Calculated properties

| crystal | symmetry | system | functional | surface energy per unit area [J/m2] |
|---|---|---|---|---|
| Sc2S3(010) slab | C2/c, #15 | thickness t = 5.4 Å | r2SCAN+D3(BJ) | 0.76 |